At the r²SCAN level, monoclinic Ca3YV4O12 (Pm) shows a formation energy from the elements of -3.10 eV per atom.
According to r²SCAN, a randomly substituted solid solution of Ti1.5Nb1.5Se4 (P6_3/m) has a formation energy from the elements of -1.18 eV per atom.
According to r2SCAN+rVV10, a randomly substituted solid solution of Ca4Bi1.467As0.533O (I4/mmm) has a formation energy from the elements of -1.81 eV per atom.
According to r2SCAN+rVV10, a randomly substituted solid solution of MoTe0.121S1.879 (R3m) has a formation energy from the elements of -0.94 eV per atom.
At the r²SCAN level, monoclinic NpAsS (P2_1/m) shows a formation energy from the elements of -1.65 eV per atom.
According to r2SCAN+rVV10, a randomly substituted solid solution of Y0.5Ge0.5Te (Fm-3m) (remark: The cell didn't keep the structure that is given, since its atoms moved up to 1.8 Å from their sites, so its values are those of a distorted form) has a formation energy from the elements of -0.84 eV per atom.
According to r2SCAN+U, columbite-type nickel(II) niobate has a formation energy from the elements of -2.65 eV per atom.
At the r2SCAN+rVV10 level, orthorhombic VOTe (Pmmn) shows a formation energy from the elements of -1.52 eV per atom.
According to r²SCAN, hexagonal PuRh3B2 (P6/mmm) has a formation energy from the elements of -0.70 eV per atom.
According to r2SCAN+U, a random alloy of YV0.75Mn0.25O3 (Pnma) has a formation energy from the elements of -3.22 eV per atom.
According to r2SCAN+U, a randomly substituted solid solution of CaMg0.75Fe0.25Si2O6 (C2/c) has a formation energy from the elements of -3.19 eV per atom.
At the r2SCAN+rVV10 level, a randomly substituted solid solution of GeSe0.067Te0.933 (R3m) shows a formation energy from the elements of -0.05 eV per atom.
At the r²SCAN level, orthorhombic chromium(III) nitride (Immm) shows a formation energy from the elements of -0.86 eV per atom. Experimentally, CrN (Fm-3m) has a formation enthalpy of -123.1 kJ/mol (298 K).
At the r2SCAN+U level, monoclinic Cu2Fe2Ge4O13 (P2_1/m) shows a formation energy from the elements of -1.63 eV per atom.
At the r²SCAN level, a randomly substituted solid solution of In0.7Sc1.3Si2O7 (C2/m) shows a formation energy from the elements of -3.11 eV per atom.
At the r²SCAN level, Mg2TiO4 (P4122) shows a formation energy from the elements of -3.16 eV per atom. When Mg2TiO4 (Fd-3m) is measured, the formation enthalpy is -2164 kJ/mol (298 K).